DFT results

Formula  System  Theory  Remark  Potential energy relative to the slab at rest and the projectile at infinity [eV]
ruthenium (0001) after deposition of 15.9 O per nm² onto the bare surface  one impact of a neutral 25 eV Ar atom, normal incidence, impact parameter 0.79 Å to O (1.2 Å above the top) and 0.77 Å to Ru (at the top), slab at 0 K, at the instant of peak force on the projectile  RPBE on r2SCAN geometries  not checked against measurements; one trajectory, not a mean  18.56
Si(111)-H (one H per top Si atom) with Br substituted for H at 5.2 nm⁻²  one impact of a neutral 25 eV Ar atom, normal incidence, aimed 0.1 Å from the highest Si atom, on a line passing 0.11 Å from an H 1.5 Å above the top and 0.10 Å from an Si at the top, slab at 0 K, at the moment of greatest force on the projectile  r2SCAN  not checked against measurements; one trajectory, not a mean  7.28